Simulation summary

Crystal; Case; Functional; Remark; C_Q (e²qQ/h) of ¹¹⁵In [MHz]; EFG asymmetry parameter η
low-density a-InGaZnO4 (ρ = 4.75 g/cm³); In atom (bonded to 5 O at 2.06 to 2.22 Å), quenched structure 3, no defects; r²SCAN; "such values missed their lab check, which had only other elements; a learned potential made the glass"; 189; 0.45